{"formula": "Si(100) 2×1 with each dimer OH-capped on one atom and H-capped on the other, the OH-capped atoms all on the same side of the row", "case": "etch step (*Si)2(*SiH)Si(OH) + HF(g) → (*Si)(*SiH)SiF(OH) + *SiH (HF breaking the Si-Si back bond), surface unit cell of 1.18 nm²", "xc": "rev-vdW-DF2//r2SCAN+rVV10", "remark": "not checked against measurements", "ΔE_ads before reaction (negative if bound) [eV]": -0.69, "ΔE from the separated reactants to the product [eV]": -0.77, "reaction energy relative to the separated reactants, at the most favorable site found [eV]": -0.86}
{"formula": "hydroxylated (101) face of α-cristobalite (SiO2) bearing 4.9 Q³ silanols per nm²", "case": "etch step (*CH2)SiF2(CH3) + HCl(g) → *CH3 + SiClF2(CH3)(g) (HCl breaking the last Si-C back bond), 1.63 nm² supercell", "xc": "RPBE//r2SCAN+rVV10", "remark": "not checked against measurements", "ΔE_ads prior to reaction (< 0 when bound) [eV]": -0.09, "net energy change from isolated reactants to isolated products [eV]": -0.99, "relative energy of the adsorbed product state (separated reactants = 0) [eV]": -0.82, "desorption energy E_des of the volatile product [eV]": -0.17}